{"compound": "(101) surface of α-cristobalite SiO2 with a single-silanol density of 4.9 nm⁻²", "system": "C atom (bonded to 2 H, O and C; one of 4 alike) of intact adsorbed Ti(OEt)4, coverage 0.61 per nm²", "method": "r2SCAN ΔSCF on r2SCAN+rVV10 geometries", "remark": "not checked against measurements", "core-level C 1s binding-energy shift (relative to C bonded to 2 H, O and C in gaseous Ti(OEt)4) [eV]": -0.46, "initial-state part of the C 1s shift (relative to C bonded to 2 H, O and C in gaseous Ti(OEt)4) [eV]": 0.27, "final-state (screening) part of the C 1s shift (relative to C bonded to 2 H, O and C in gaseous Ti(OEt)4) [eV]": -0.73}
{"compound": "Ru(0001) (clean surface)", "system": "surface Ru atom (bonded to 9 Ru, and to F of the adsorbate; level with the adsorbate-free surface's top heavy atom; one of 9 alike) beside reacted SF6 (split into F3S (on Ru) and 3 × F (on Ru)), coverage 0.99 per nm²", "method": "r2SCAN on r2SCAN+rVV10 geometries", "remark": "other products may be lower", "Bader charge of Ru (ground state) [e]": 0.15, "Bader charge of Ru (with the core hole, counting its charge) [e]": -0.14, "range of the initial-state Ru 3d5/2 shifts over the like atoms (highest less lowest) [eV]": 0.05}
{"compound": "amorphous InGaZnO4", "system": "O atom (bonded to 1 In and 3 Zn; 3.00 Å from the defect) at interstitial H (charge -1; as H on metal; nearest metals Zn at 1.7 Å, Zn at 1.7 Å, Ga at 2.2 Å, In at 2.8 Å and In at 3.0 Å)", "method": "r2SCAN meta-GGA", "remark": "not checked against measurements; a learned potential made the glass; usually not the lowest form at this charge; without the cell's charged background, about 0.2 eV higher per unit of positive charge; with the core hole its sign may differ", "initial-state O 1s binding-energy shift (relative to its element's mean in the defect-free film) [eV]": 0.14, "initial-state O 1s binding-energy shift (relative to the same atom without the defect) [eV]": -0.14}
{"compound": "vapor-phase V(SiH3)Cl3 splitting into neutral VCl3 and SiH3 fragments", "method": "ωB97M-V//ωB97X-D3(BJ)", "remark": "not checked against measurements", "bond dissociation energy at 0 K [eV]": 1.36}
{"compound": "dissociative electron capture by gaseous SnH2Cl2 to give SnHCl2⁻ and atomic hydrogen", "method": "PBE0-D3(BJ)//ωB97X-D3(BJ)", "remark": "not checked against measurements", "thermochemical threshold energy at 0 K [eV]": -0.26}
{"compound": "rock salt-type AlN:Zn,Ta (4.17% Zn, 2.08% Ta, relative to all cations)", "system": "stress-free, one quasi-random Al45Zn2TaN48 cell", "method": "r2SCAN+rVV10", "effective coordination number of N": 5.9, "mean bond length of N [Å]": 2.027}
{"compound": "H-terminated Si(100)-(2×1), one H per surface dimer atom", "system": "3-hexyne adsorbed, 1.18 nm² cell", "method": "transition-state theory on ωB97M-V//r2SCAN+rVV10", "remark": "not checked against measurements", "log10 of the rate constant of molecular desorption in s⁻¹ (150 °C)": 12.2, "log10 of the rate constant of molecular desorption in s⁻¹ (250 °C)": 13.0}
{"compound": "vapor-phase SiCl2 insertion into a bond of SnCl4 producing Sn(SiCl3)Cl3", "method": "PBE0-D3(BJ)//ωB97X-D3(BJ)", "remark": "the same calculation in ωB97M-V missed its lab check on activation energies", "activation enthalpy at 298 K (from separated reactants, singlet path) [kJ/mol]": -21.1}